Simulation summary

HSE06 hybrid DFT predicts that ordered Ba₀.₅Sr₀.₅Ge₂Sb₂ in P2/m (remark: doubtful: it includes the strain energy of another functional's geometry) has an energy relative to the composition-weighted average of SrGe₂Sb₂ and BaGe₂Sb₂ in their R-3m forms of -0.535 meV per atom.